Computed values

Calculations on Pt2CoPdSi8 (R-3m) with PBE yield a density of 7.016 g/cm³, a mean distance to the nearest neighbour of 2.412 Å, a lattice constant a of 4.002 Å, a lattice constant c of 39.94 Å and a mean distance from the Pt site to its 8 nearest neighbours of 2.503 Å. With PBEsol, we obtain for MoZrTi2Si4 (Pmmm) a density of 5.470 g/cm³, a mean distance to the nearest neighbour of 2.572 Å, a lattice constant a of 3.572 Å, a lattice constant b of 4.454 Å, a lattice constant c of 7.541 Å and a mean distance from the Mo site to its 12 nearest neighbours of 2.822 Å.